Calculations on the transition state in the aqueous oxidation of the Ge-Ge bond of GeH(GeH3)2-GeH3 (a cluster model of germanium) by peracetic acid (3 further explicit waters, etchant at 1 mol/L, one-step oxidation; at this point: 2 Ge-O bonds form, Ge-Ge breaks and O-O breaks) with ωB97M-V/SMD//B3LYP-D4 (remark: probably too high, as this functional overestimates saddles with a long O-O bond) yield a WBI(Ge–Ge_leaving) of 0.72, an IAO charge on the central Ge atom of 0.12 e, an IAO partial charge of the leaving germanium atom of 0.37 e and a Wiberg bond order (WBO) of the forming germanium–oxygen bond of 0.21. Calculations on gaseous Rh(O)H (name: hydridooxorhodium) with r2SCAN-D4//ωB97X-D3(BJ) (remark: the singlet is spin-contaminated, so the true gap is probably about twice this) yield an Eel(S = 0) − Eel(S = 1) of 0.25 eV.